DFT results

We ran GGA-PBEsol on Al5Ru12Zr9Cs2Sb2 (P-4m2) and found that its γ (most stable face and termination) is 0.04 J/m2 and its electron work function for the energetically most favorable surface orientation and termination is 1.22 eV.